First-principles data

Formula	Symmetry	Functional	Result
TaW3	No. 71	EAM (force field)	G_Hill 130.2 GPa; Young's modulus (Voigt–Reuss–Hill average) 337.2 GPa; polycrystalline Poisson's ratio ν (Hill average) 0.295; polycrystalline P-wave velocity 4.898 km/s; polycrystalline transverse sound velocity 2.642 km/s; Debye temperature ΘD from the average sound velocity 346.3 K
Zr2Co2Cu	No. 71	DFT-PBEsol	volume 15 Å^3/atom